With DFT-HSE06, we obtain for the Se_As defect (site 1 of 2) in ordered AlP₀.₄As₀.₆ (C2, #5) (5.56% Se) a calculated energy of the lowest unoccupied state relative to the highest occupied state of 0.000 eV.
Calculations on the Te_As defect in TaNb₅AsP₅ (P1, #1) (1 in 4) with DFT-HSE06 (remark: doubtful: the cell isn't fully relaxed) yield a calculated energy of the lowest unoccupied state relative to the highest occupied state of 0.000 eV.
With DFT-HSE06, we obtain for the Sn_Al defect (next to 1 As and 3 P) in In₂Al₂P₃As (P3m1, #156) (1 in 8) a calculated energy of the lowest unoccupied state relative to the highest occupied state of 0.000 eV.
With DFT-PBEsol, we obtain for the neutral P_Ga defect (next to 2 As and 2 P) in ordered GaP₀.₂₅As₀.₇₅ (Amm2, #38) (32-atom cell) a calculated energy of the lowest unoccupied state relative to the highest occupied state of 0.000 eV.
With DFT-r2SCAN, we obtain for the Br_Se defect in Cd₂Hg₂SeTe₃ (Pm, #6) (25% Br) a calculated energy of the lowest unoccupied state relative to the highest occupied state of 0.000 eV.
With r2SCAN+D4, we obtain for the neutral Oᵢ defect in In₂Ga₅As₆Sb (R3m, #160) (42-atom cell) a calculated energy of the lowest unoccupied state relative to the highest occupied state of 0.086 eV.
With DD-RSH-CAM, we obtain for C substituting for O (next to 3 Al) in MgAl2O4 (Cmcm) (6.25% C) a calculated energy of the lowest unoccupied state relative to the highest occupied state of 3.872 eV, a total spin magnetic moment of the cell of 2 Bohr magnetons and a highest spin moment of any atom of 1.083 Bohr magnetons.
With TASK, we obtain for O substituting for Cl in Hg3AsS4Cl (P63mc) (1 in 4) a calculated energy of the lowest unoccupied state relative to the highest occupied state of 0.537 eV.
With DD-RSH-CAM, we obtain for the N_O defect (site 5 of 5) in Ba₂NiTe₄O₁₀Cl₂ (P1̄, #2) (1 in 20) a calculated energy of the lowest unoccupied state relative to the highest occupied state of 2.381 eV, a total spin magnetic moment of the cell of 3 Bohr magnetons and a highest spin moment of any atom of 1.840 Bohr magnetons.
Calculations on the Mn_Rh defect in KRhTe₂ (R3m, #160) (1 in 7) with DFT-PBEsol yield a calculated energy of the lowest unoccupied state relative to the highest occupied state of 0.000 eV and a calculated largest gap near EF of 0.245 eV.
Calculations on the neutral V_N defect (site 6 of 7) in Al₈N₇P (Cm, #8) (32-atom cell) with DD-r2SCANH (remark: doubtful) yield a calculated energy of the lowest unoccupied state relative to the highest occupied state of 0.000 eV, a total spin magnetic moment of the cell of 0.500 Bohr magnetons and a highest spin moment of any atom of 0.076 Bohr magnetons.
With DFT-HSE06, we obtain for stannite-type Cu₂CdSnSe₄ a calculated energy of the lowest unoccupied state relative to the highest occupied state of 0.609 eV.